{"compound": "C11H8IN3O", "space_group": "P-1", "method": "HSE06", "theoretical E_gap [eV]": 3.01}
{"compound": "Tm2CdS4", "space_group": "Fd-3m", "method": "r²SCAN", "remark": "4f levels left out", "theoretical E_gap [eV]": 1.61, "observed": "band gap = 2.4 eV (spinel)"}
{"compound": "MgZnHfO4", "space_group": "Imma", "method": "HSE06", "theoretical E_gap [eV]": 5.07}
{"compound": "monoclinic NaMn2Cl6", "space_group": "C2/m, No. 12", "method": "r²SCAN+U", "theoretical E_gap [eV]": 0.10}
{"compound": "monoclinic As2S5 (arsenic pentasulfide)", "space_group": "C2/c, No. 15", "method": "HSE06", "theoretical E_gap [eV]": 2.19, "observed": "As2S5 (amorphous): optical gap = 2.2 eV (optical absorption edge)"}
{"compound": "tetragonal Cs4Mn3F10", "space_group": "I4/mmm, No. 139", "method": "HSE06", "theoretical E_gap [eV]": 5.61}
{"compound": "tetragonal Sr2RuO4 (distrontium ruthenate)", "space_group": "I4_1/acd, No. 142", "method": "HSE06", "theoretical E_gap [eV]": 0.68}
{"compound": "hexagonal MgTi5Ga3", "space_group": "P6_3/mcm, No. 193", "method": "r²SCAN", "theoretical E_gap [eV]": 0.00}